With transition-state theory on rev-vdW-DF2//r2SCAN+rVV10, we obtain for the reaction AlMe3 → AlMe2* + Me* (AlMe3 = trimethylaluminium) at a full inhibitor layer of acetic acid (bound by AcOH → C2H3O2* + ½ H2; 7.4 per nm²) on clean W(110) (1.48 nm² cell, gas at 10 Pa) (remark: not checked against measurements; from a constrained structure, not a true saddle; with estimated vibrations) a log10(k/s⁻¹) from the adsorbed state at 250 °C of -43.6.

Calculations on the reaction [C6H5N]H* + HfCl4 → [C6H5N]HfCl3* + HCl at a full inhibitor layer of aniline (bound by aniline → C6H6N* + H*; 1.4 per nm²) on dried amorphous SiO2, with strained, exposed Si and 1.4 free OH per nm² (1.45 nm² cell, gas at 10 Pa) with transition-state theory on optB88-vdW//r2SCAN+rVV10 (remark: not checked against measurements; from a constrained structure, not a true saddle; one patch of a glass that a learned potential made; the slab has a lower form; with estimated vibrations) yield a log10(k/s⁻¹) from the adsorbed state at 250 °C of -0.8.

Calculations on the reaction [C6H5N]H* + AlMe3 → [C6H5N]AlMe2* + CH4 (AlMe3 = trimethylaluminium) at a full inhibitor layer of aniline (bound by aniline + OH* → C6H6N* + H2O; 4.5 per nm²) on amorphous Al2O3 with 7.2 OH per nm² (1.11 nm² cell, gas at 10 Pa) with transition-state theory on HSE06-D3(BJ)//r2SCAN+rVV10 (remark: not checked against measurements; one patch of a glass that a learned potential made; the slab has a lower form; with estimated vibrations) yield a log10(k/s⁻¹) from the adsorbed state at 250 °C of -7.1.

With transition-state theory on rev-vdW-DF2//r2SCAN+rVV10, we obtain for the reaction N-H* + MoO2Br2 → N-MoOBr2(OH)* on amorphous Si3N4 with 4.3 NH2 and 4.3 NH per 100 Å² of surface (1.16 nm² cell, gas at 10 Pa) (remark: this method missed its lab check on sticking probabilities; a lower path may exist; its edge-sharing tetrahedra may be unusually reactive; one patch of a glass that a learned potential made; the slab has a lower form; with estimated vibrations) a log10(k/s⁻¹) from the adsorbed state at 250 °C of 5.1.

With transition-state theory on optB88-vdW//r2SCAN+rVV10, we obtain for the reaction [C4H9S]* + Ti(NMe2)4 → NMe2* + [C4H9S]Ti(NMe2)3 (Ti(NMe2)4 = tetrakis(dimethylamido)titanium) at a full inhibitor layer of butanethiol (bound by BuSH → C4H9S* + ½ H2; 5.7 per nm²), less one molecule per cell, on clean Ru(0001) (1.57 nm² cell, gas at 10 Pa) (remark: not checked against measurements; from a constrained structure, not a true saddle; with estimated vibrations) a log10(k/s⁻¹) from the adsorbed state at 250 °C of -31.5.

Calculations on the reaction O-[C3H9Si]* + Hf(NMe2)4 → O-Hf(NMe2)3* + [C3H9Si]NMe2 (Hf(NMe2)4 = tetrakis(dimethylamido)hafnium) at a full inhibitor layer of methoxytrimethylsilane (bound by SiMe3(OMe) + H* → SiC3H9* + CH4O; 2.5 per nm²), less one molecule per cell, on amorphous HfO2 with 6.7 OH per 100 Å² of surface (1.19 nm² cell, gas at 10 Pa) with transition-state theory on rev-vdW-DF2//r2SCAN+rVV10 (remark: not checked against measurements; one patch of a glass that a learned potential made; with estimated vibrations) yield a log10(k/s⁻¹) from the adsorbed state at 250 °C of -7.2.